DFT results

crystal; symmetry; case; theory; result
DyTaN2; Pnma; (011) surface; DFT-r2SCAN; E_surf 2.0 J/m²
Hf9Ti2Sn5O32; P2; -; r²SCAN, of the electrons alone, at long wavelengths; "real part of the refractive index 2.127; double refraction 0.077"
SnPb3Cs4; P-43n; -; DFT-r2SCAN; ΔEf -0.4 eV atom⁻¹
Sn9TiZr6Ca16N32; C2/m; -; DFT-r2SCAN; ΔEf -1.1 eV atom⁻¹